The (110) surface of CsCl-type AlY (film thickness 10.1 Å) was studied in r2SCAN meta-GGA, where its workfunction equals 3.27 eV. BeSrAsH [P3m1, no. 156] was studied in DFT-LDA (remark: doubtful: it includes the strain energy of another functional's geometry), where its ΔE_f equals -0.83 eV/atom. The point defect Sb_Zn (site 2 of 3) in Zn3Mg3S4Se2 [P3m1, no. 156] (1 of 12 replaced) was studied in PBEsol+SOC, where its total magnetization of the cell equals 0.993 Bohr magnetons, its largest atomic spin magnetic moment equals 0.256 Bohr magnetons and its largest absolute orbital contribution to an atom's magnetic moment equals 0.003 Bohr magnetons. Cd6S5Se [P1, no. 1] was studied in PBEsol0, where its calculated widest band gap in the vicinity of the Fermi level equals 2.558 eV and its calculated gap between the highest occupied and lowest unoccupied levels equals 2.558 eV. The point defect O_i^{0} in Pd6Sr2BSi [C2/m, no. 12] (30-atom supercell, referenced to the pure elements) was studied in MACE-MPA-0 (machine-learned potential), where its ΔE_f equals -2.22 eV. InPt2MgBa [I-4m2, no. 119] was studied in PET-OMat-S (machine-learned potential), where its elastic constant C44 equals 26.73 GPa and its Poisson's ratio from the Hill-averaged bulk and shear moduli equals 0.355. In substituting for Zn in MgZnS2 [P-4m2] (1 in 8) was studied in DD-r2SCANH, where its calculated widest band gap in the vicinity of the Fermi level equals 2.672 eV, its calculated gap between the highest occupied and lowest unoccupied levels equals 1.110 eV, its total magnetization of the cell equals 1 Bohr magnetons and its largest atomic spin magnetic moment equals 0.270 Bohr magnetons. Al3Fe2Ca [Cmcm, no. 63] was studied in r2SCAN meta-GGA, where its lattice constant a equals 9.958 Å, its lattice constant b equals 8.332 Å and its length of lattice vector c equals 5.060 Å. GaNi2Pt [I-4m2, no. 119] was studied in DFT (PBEsol) (remark: without LO-TO splitting), where its highest-frequency Γ mode without LO–TO splitting equals 245 1/cm. The point defect Nb_Mo^{0} (next to 6 Nb and 2 Ti) in Mo6Nb5Ti [Immm, no. 71] (24-atom supercell, referenced to the pure elements) was studied in PET-OMAD-S (machine-learned potential), where its ΔE_f equals 0.25 eV. A sheet of MnSnSe4 [P2/m] (2 layers) was studied in r2SCAN+rVV10, where its calculated bandgap energy equals 0.00 eV. The (11-20) surface of Cu2YLaSi2 [P-3m1, no. 164] (film thickness 4.1 Å) was studied in AM05 (remark: doubtful: the cells may differ in a second way, such as a distortion that only some of them made, so their differences needn't come from the stated change), where its density of states N(E) averaged over approximately E_F ± 0.2 eV equals 0.494 states/eV per atom. The (010) surface of AlZn2CaSi [Imm2, no. 44] (film thickness 12.3 Å) was studied in DFT-LDA (remark: doubtful), where its density of states N(E) averaged over approximately E_F ± 0.2 eV equals 0.336 states/eV per atom. In4N2PSb [P1, no. 1] was studied in r2SCAN meta-GGA, where its mean atomic volume equals 22.2 Å³/atom. The (001) surface of YLaGe3 [Cmcm, no. 63] (film thickness 8.0 Å) was studied in HISS (remark: doubtful: it includes the strain energy of another functional's geometry), where its specific surface energy equals 0.92 J/m². Al substituting for Ti in alpha-Ti [P63/mmc] (1 in 36) was studied in DFT (PBEsol), where its density of states N(E) averaged over approximately E_F ± 0.4 eV equals 1.243 states/eV per atom. The (100) surface of Ru5Nb [Cmmm, no. 65] (film thickness 5.7 Å) was studied in DFT (PBEsol), where its density of states N(E) averaged over approximately E_F ± 0.2 eV equals 1.569 states/eV per atom. Cu6CdMg3Si2 [P3m1, no. 156] was studied in r2SCAN meta-GGA, where its energy relative to the composition-weighted average of Mg2Cu3Si and Cd2Cu3Si in their P63/mmc forms equals -6.372 meV atom⁻¹. The point defect Ga_Al (site 2 of 3) in Al3InN2P2 [P3m1, no. 156] (1 of 12 replaced) was studied in DFT (PBEsol), where its density of states N(E) averaged over approximately E_F ± 0.4 eV equals 0.111 states/eV per atom. Within BEEF-vdW, the (101) surface of CoCr2B2 [P4/mbm, no. 127] (film thickness 9.1 Å) is found to have a density of states N(E) averaged over approximately E_F ± 0.2 eV of 0.984 states/eV per atom, a spin polarization near the Fermi level of -5.03 % and a largest atomic spin magnetic moment of 3.054 Bohr magnetons. PbCdSe2 [C2/m] was studied in TM, where its calculated widest band gap in the vicinity of the Fermi level equals 0.470 eV and its calculated gap between the highest occupied and lowest unoccupied levels equals 0.470 eV. Within r2SCAN meta-GGA, Cu4Sr4Si3Ge5 [Cm, no. 8] is found to have a ΔE_f of -0.43 eV/atom. The point defect C_i^{0} in CrMnYSi2 [I-4m2, no. 119] (25-atom supercell, referenced to the pure elements) was studied in TM (remark: doubtful: it includes the strain energy of another functional's geometry), where its ΔE_f equals 0.41 eV. The (110) surface of GaCu2Y2 [Cmmm, no. 65] (film thickness 7.7 Å) was studied in r2SCAN meta-GGA, where its density of states N(E) averaged over approximately E_F ± 0.2 eV equals 0.631 states/eV per atom. The point defect Nb_Ti in TaTiGe [P31m, no. 157] (1 of 9 replaced) was studied in HSE06 hybrid DFT, where its energy of substitution equals 0.85 eV. Ba substituting for W in 2H-WS2 [P63/mmc] (1 in 8) was studied in r2SCAN+rVV10 (remark: doubtful: the moment doesn't fit the electron count, so bands are partly filled on this k-mesh), where its total magnetization of the cell equals 3.187 Bohr magnetons and its largest atomic spin magnetic moment equals 0.395 Bohr magnetons. Within r2SCAN meta-GGA, a (001)-cut slab of Ir4In2CaGe4 (~13 Å thick, indexed on the ordered crystal's axes) is found to have a density of states N(E) averaged over approximately E_F ± 0.2 eV of 0.403 states/eV per atom. The (10-10) surface of CuAu2Sr [R-3m, no. 166] (film thickness 7.7 Å) was studied in r2SCAN meta-GGA, where its workfunction equals 3.46 eV. Within r2SCAN meta-GGA, the (010) surface of ordered Cd0.8Zn0.2Te [Cm, no. 8] (film thickness 6.8 Å) is found to have a calculated minimum direct band gap of 1.957 eV. Measurements on Cd0.8Zn0.2Te (alloy, F-43m) find an optical gap of 1.57 eV (300 K, transmission cut-on energy, optical transmission). Within r2SCAN meta-GGA, a neutral Ni vacancy (site 1 of 2) in CoNi3Si8 [Fmmm] (24-atom cell, from the pure elements) is found to have a ΔE_f of 2.91 eV. The (010) surface of InTi4 [Immm, no. 71] (film thickness 5.8 Å) was studied in r2SCAN meta-GGA, where its mean NN distance equals 2.796 Å, its slab thickness d between the centres of the outermost atoms equals 4.229 Å and its minimum atomic pair distance r_min equals 2.728 Å. Within HSE06 hybrid DFT, the (110) surface of NbFr2Br6 [Fm-3m, no. 225] (film thickness 7.6 Å) is found to have a workfunction of 4.38 eV.